## bare W(110) slab, reaction WF6 → WF5* + F* at a full inhibitor layer of acetic acid (bound by AcOH → C2H3O2* + ½ H2; 7.4 per nm²), less one molecule per cell,, 1.48 nm² supercell
rev-vdW-DF2//r2SCAN+rVV10 results
remark: not checked against measurements; from a constrained structure, not a true saddle; the adsorbed precursor is ionized, so this holds only at about one per cell; the inhibitors move aside, over an unknown barrier
E_TS − E_IS, with the adsorbed state as initial state (IS): 2.47 eV

## a-HfO2 with an OH site density of 6.7 sites/nm², reaction Si3H8 → SiH(SiH3)2* + H*, 1.19 nm² supercell
HSE06-D3(BJ)//r2SCAN+rVV10 results
remark: r2SCAN+rVV10 missed its lab check on barriers; one patch of a glass that a learned potential made
E_TS − E_IS, with the adsorbed state as initial state (IS): 1.15 eV
energy of the transition state with respect to the separated reactants: 0.11 eV

## amorphous Al2O3 with 7.2 OH per nm² after the reaction O-H* + Ru(C6H6)(chd) → O-Ru(C6H6)(chd·H)*, reaction Ru(C6H6)(chd·H)* + H2 → RuH(C6H6)* + chd·H2, 1.11 nm² supercell
ωB97M-V//r2SCAN+rVV10 results
remark: not checked against measurements; a higher saddle may lie on the way; a lower path may exist; one patch of a glass that a learned potential made; the slab has a lower form
E_TS − E_IS, with the adsorbed state as initial state (IS): 0.84 eV
energy of the transition state with respect to the separated reactants: 0.71 eV

## a-SiO2 with an OH site density of 4.1 sites/nm², reaction C6H15Si* + H2O → C6H16OSi + H* at a full inhibitor layer of butyl(dimethylamino)dimethylsilane (bound by SiMe2(nBu)(NMe2) + H* → SiC6H15* + C2H7N; 2.1 per nm²), 1.45 nm² supercell
rev-vdW-DF2//r2SCAN+rVV10 results
remark: r2SCAN+rVV10 missed its lab check on layers' densities and losses; a higher saddle may lie on the way; one patch of a glass that a learned potential made; the slab has a lower form
E_TS − E_IS, with the adsorbed state as initial state (IS): 1.32 eV
energy of the transition state with respect to the separated reactants: 0.89 eV

## bare Ru(0001) slab, reaction Hf(MeCp)2Me2 → HfC7H10* + C6H7* + CH3* (in which further bonds part too; Hf(MeCp)2Me2 = dimethylbis(methylcyclopentadienyl)hafnium), 1.57 nm² supercell
optB88-vdW//r2SCAN+rVV10 results
remark: r2SCAN+rVV10 missed its lab check on barriers; a higher saddle may lie on the way; a lower path may exist; other bonds change too; the adsorbed molecule has a nearly broken bond; the saddle may be that of another motion
E_TS − E_IS, with the adsorbed state as initial state (IS): 0.07 eV

## Si-H/NH-terminated β-Si3N4(0001) (6.0 and 6.0 nm⁻², respectively), reaction Ru(dmbd)(CO)3 → Ru(dmbd)(CO)2* + CO (Ru(dmbd)(CO)3 = tricarbonyl(2,3-dimethylbutadiene)ruthenium), 1.50 nm² supercell
HSE06-D3(BJ)//r2SCAN+rVV10 results
remark: r2SCAN+rVV10 missed its lab check on barriers
E_TS − E_IS, with the adsorbed state as initial state (IS): 2.18 eV
energy of the transition state with respect to the separated reactants: 1.45 eV

## clean (100) surface of TiC, reaction Hf(NMe2)4 → C8H23HfN4* + H* (by C-H scission; Hf(NMe2)4 = tetrakis(dimethylamido)hafnium), 1.21 nm² supercell
r2SCAN+rVV10 results
remark: this method missed its lab check on barriers
E_TS − E_IS, with the adsorbed state as initial state (IS): 1.17 eV
energy of the transition state with respect to the separated reactants: -1.48 eV

## clean (100) surface of TiN, reaction C2H5S* → C2H5* + S* at a full inhibitor layer of diethyl disulfide (bound by Et2S2 → 2 C2H5S*; 2.8 per nm²), 1.78 nm² supercell
r2SCAN+rVV10 results
remark: this method missed its lab check on layers' densities and losses; a lower path may exist
activation energy (E_act): 1.93 eV

## hydroxylated monoclinic ZrO2(-111) with 4.5 bridging OH nm⁻², reaction O-H* + Ru(acac)3 → O-Ru(acac)2* + Hacac (Ru(acac)3 = tris(acetylacetonato)ruthenium), 1.33 nm² supercell
r2SCAN+rVV10 results
remark: this method missed its lab check on barriers; a lower, reacted state exists; crowded by its periodic images
E_TS − E_IS, with the adsorbed state as initial state (IS): 0.85 eV

## amorphous MoO3 with 4.1 OH/nm² (model of the native oxide on Mo), reaction Ru(tmm)(CO)3 → Ru(tmm)(CO)2* + CO (Ru(tmm)(CO)3 = tricarbonyl(trimethylenemethane)ruthenium) at a full inhibitor layer of pyridine (bound by pyridine → C5H4N* + H*; 2.0 per nm²), 1.46 nm² supercell
optB88-vdW//r2SCAN+rVV10 results
remark: not checked against measurements; a structure isn't fully relaxed; its electronic state is in doubt; one patch of a glass that a learned potential made
E_TS − E_IS, with the adsorbed state as initial state (IS): 1.62 eV

## amorphous WO3 with 4.1 OH per nm² (a model of tungsten's native oxide), carrying the product of O-H* + Ru(tmm)(CO)3 → O-Ru(CO)3(tmm·H)*, reaction Ru(CO)3(tmm·H)* + H2 → RuH(CO)3(tmm·H)* + H* (with that H on an atom that held the fragment), 1.46 nm² supercell
HSE06-D3(BJ)//r2SCAN+rVV10 results
remark: not checked against measurements; one patch of a glass that a learned potential made
E_TS − E_IS, with the adsorbed state as initial state (IS): 1.14 eV
energy of the transition state with respect to the separated reactants: 1.04 eV

## Si0.5Ge0.5(100) with OH on the Si end and H on the Ge end of each dimer, placed on alternate sides of the row, reaction Ge-H* + Ru(tmm)(CO)3 → Ge-Ru(CO)3(tmm·H)* (Ru(tmm)(CO)3 = tricarbonyl(trimethylenemethane)ruthenium), 1.22 nm² supercell
HSE06-D3(BJ)//r2SCAN+rVV10 results
remark: r2SCAN+rVV10 missed its lab check on barriers; one random arrangement of the alloy
E_TS − E_IS, with the adsorbed state as initial state (IS): 1.60 eV
energy of the transition state with respect to the separated reactants: 0.93 eV

## 2×1 reconstruction of Si(100) with one OH and one H coadsorbed on each dimer and OH at the same end of every dimer in a row, reaction Ru(dmbd)(CO)3 → Ru(dmbd)(CO)2* + CO (Ru(dmbd)(CO)3 = tricarbonyl(2,3-dimethylbutadiene)ruthenium), 1.18 nm² supercell
HSE06-D3(BJ)//r2SCAN+rVV10 results
remark: r2SCAN+rVV10 missed its lab check on barriers
E_TS − E_IS, with the adsorbed state as initial state (IS): 1.77 eV
energy of the transition state with respect to the separated reactants: 1.04 eV

## bare Cu(110), reaction MoCl5 → MoCl5* (between the inhibitors) at a full inhibitor layer of butanethiol (bound by BuSH → C4H9S* + ½ H2; 5.6 per nm²), less one molecule per cell,, 1.08 nm² cell
rev-vdW-DF2//r2SCAN+rVV10 results
remark: not checked against measurements; the adsorbed precursor is ionized, so this holds only at about one per cell; the inhibitors move aside, over an unknown barrier; the top may be a constrained point on the way into the layer
E_TS − E_IS, with the adsorbed state as initial state (IS): 0.47 eV

## bare Ta(110) slab, reaction SiMe3(NMe2) → C5H14NSi* + H* (by C-H scission; SiMe3(NMe2) = (dimethylamino)trimethylsilane), 1.23 nm² supercell
rev-vdW-DF2//r2SCAN+rVV10 results
remark: r2SCAN+rVV10 missed its lab check on barriers
E_TS − E_IS, with the adsorbed state as initial state (IS): 0.43 eV
energy of the transition state with respect to the separated reactants: -0.52 eV

## bare tetragonal W2N(001), of the β-Mo2N type, reaction Ru(tmm)(CO)3 → Ru(tmm)(CO)2* + CO* (Ru(tmm)(CO)3 = tricarbonyl(trimethylenemethane)ruthenium), 1.46 nm² cell
rev-vdW-DF2//r2SCAN+rVV10 results
remark: r2SCAN+rVV10 missed its lab check on barriers; an unconfirmed saddle; its electronic state is in doubt; the adsorbed molecule has a nearly broken bond; the saddle may be that of another motion; the slab has a lower form
E_TS − E_IS, with the adsorbed state as initial state (IS): 0.72 eV